Calculated properties

We ran rev-vdW-DF2 on the reaction Co(EtCp)2* + H* → Co(EtCp)* + EtCpH* on Si-terminated CoSi2(111) (EtCpH: 1-ethylcyclopentadiene) (remark: this method missed its lab check; the path may rise further; only an estimate, as no saddle converged) and found that its activation barrier from the separately adsorbed reactants is 2.23 eV.
When the reaction CH2CHCH2* + O* → CH2CHCH* + OH* on Ir(111) is calculated with rev-vdW-DF2 (remark: this method missed its lab check; a lower path, on which other bonds change too, may exist), the activation barrier from the separately adsorbed reactants is 1.38 eV.
When the CH₂CHCCH* + O* → CHCHCCH* + OH* step on the (211) surface of Rh is calculated with RPBE//rev-vdW-DF2, the activation barrier from the separately adsorbed reactants is 1.53 eV.
When the reaction CH2C* + O* → CHC* + OH* on Mo(321) is calculated with rev-vdW-DF2 (remark: this method missed its lab check), the activation barrier from the separately adsorbed reactants is 1.28 eV.
We ran RPBE//rev-vdW-DF2 on the reaction of adsorbed H₂ with adsorbed Cl to give adsorbed HCl and adsorbed H on the Al-terminated (100) surface of RuAl (remark: probably too high; only an estimate, as no saddle converged; the top lies below the separated reactants or products) and found that its activation barrier from the separately adsorbed reactants is 1.43 eV.
When the reaction Nb(CH3O)2* + H* → Nb(CH3O)* + CH3OH* on Si-terminated NbSi2(10-12) is calculated with rev-vdW-DF2 (remark: this method missed its lab check; a lower path, on which other bonds change too, may exist; only an estimate, as no saddle converged), the activation barrier from the separately adsorbed reactants is 1.92 eV.
We ran optB88-vdW//rev-vdW-DF2 on the reaction Mo(N(CH3)2)2(NH)* + H* → Mo(N(CH3)2)(NH)* + HN(CH3)2* on Mo/N-terminated β-Mo2N(001) (remark: the same calculation in rev-vdW-DF2 missed its lab check; the saddle is only one stage's, and another may be higher; DFT didn't follow the whole path) and found that its activation barrier from the separately adsorbed reactants is 1.66 eV.
When the CH₂C* + O* → CHC* + OH* step on the (111) surface of Ni is calculated with optB88-vdW//rev-vdW-DF2 (remark: the same calculation in rev-vdW-DF2 missed its lab check), the activation barrier from the separately adsorbed reactants is 1.45 eV.